Simulation summary

[HSE06] α-quartz SiO2 [P3221], Ir on Si's site, charge +2, spin 1/2, about C2 symmetry, nucleus: O with 1 Si at 1.74 Å and 1 Ir at 1.80 Å, 1.8 Å from the atom with the most spin, mean of 2 alike: net p spin on the atom (in its PAW sphere) = 0.101 electrons
[PBEsol ΔSCF on r²SCAN+rVV10 geometries] clean a-InGaZnO4 slab, surface Ga atom (bonded to 3 O, and to N of the adsorbate; 1.9 Å below the adsorbate-free surface's top heavy atom) beside reacted ZrCp(NMe2)3 (split into C9H17N2Zr (on O and Zn) and C2H6N (on Ga)), coverage 0.86 per nm² (remark: its lab check passed, but had no case like this; one small patch, and a learned potential made the glass; other products may be lower): core-level Ga 2p3/2 binding-energy shift (relative to the substrate's own line) = -0.19 eV